Σ17(223) grain boundary in Cu with O at interstitial site 1; LDA (SIESTA, on a learned potential's structure, single-ζ, mesh ang: 28, transmission mesh ang: 130); specific grain boundary resistance: 0.48 fΩ m²